Simulation summary

La₂Ca₂Li₁₂Te₃ (space group P4/nmm, #129), wavelength: 800, thickness: 10 by PBEsol → reflectance difference between polarizations at 800 nm 3 points